Task: estimate the r²SCAN+rVV10 shifted to the HSE06 gap result for Ga2HgS2Se2 [C2].
Answer: refractive index at long wavelengths 2.59, electronic permittivity 6.71, refractive index at 589 nm 2.84, birefringence at long wavelengths 0.086, birefringence at 589 nm 0.157 and onset of direct absorption at 1 per μm 2.30 eV